Bi2Se2ICl in Cm by r2SCAN+D3(BJ)-ATM → formation enthalpy -0.69 eV atom⁻¹
HfPd2Zn in P63/mmc by DFT (r2SCAN) → formation enthalpy -0.66 eV atom⁻¹